Ni3C (space group P6322), (11-20) surface, 4.5 Å film
functional: r2SCAN+rVV10
work function: 4.74 eV

Cu4 Ga1 Y5(110) (space group No. 123), 4.9 Å film
functional: DFT (PBEsol)
work function: 3.23 eV

Ba1 S3 Te1(001) (space group No. 62), 22.0 Å film
functional: hybrid DFT (HSE06)
ionization potential: 5.38 eV

Ag1 Sn1 Y2 (space group No. 123)
functional: HISS
density of states within about 0.4 eV of the Fermi level: 0.568 states/eV per atom

Zn2VFe3O8 (space group R-3m), F substituting for O (next to 3 Fe and 1 Zn), 1 in 16
functional: DFT (PBEsol)
remark: doubtful
lattice constant a: 5.930 Å
lattice constant c: 14.49 Å
mean distance from the doped site to its 4 nearest neighbours: 2.122 Å
change in volume per atom: 0.582 %

Ni2In-type MnCoGe, nickel on the cobalt site, 1 in 12
functional: hybrid DFT (HSE06)
remark: doubtful: it includes the strain energy of another functional's geometry
substitution energy: -0.72 eV

In3Se4 (space group R-3m)
functional: r2SCAN+D3(BJ)
lattice constant a: 4.001 Å
lattice constant c: 38.13 Å
observed: a = 3.964, c = 39.59 Å (layered rhombohedral)

Al1 Co1 La1(010) (space group No. 12), 8.9 Å film
functional: r2SCAN-L
remark: doubtful: it includes the strain energy of another functional's geometry
surface energy: 1.31 J/m²

Si1 Sn1 (space group No. 69)
functional: DFT (r2SCAN)
density of states within about 0.2 eV of the Fermi level: 0.052 states/eV per atom

In4AlP2Sb3 (space group Imm2), (010) surface, 8.8 Å film
functional: hybrid DFT (HSE06)
calculated smallest direct gap: 0.984 eV

P1 Pd1 Pt1 Te3 (space group No. 12)
functional: DFT (r2SCAN)
mean distance from Pd to its 6 nearest neighbours: 2.612 Å
mean distance from Pt to its 6 nearest neighbours: 2.650 Å

LiSb3O4Cl2 (space group Amm2), (110) surface, 7.5 Å film
functional: DFT (r2SCAN)
surface energy: 0.31 J/m²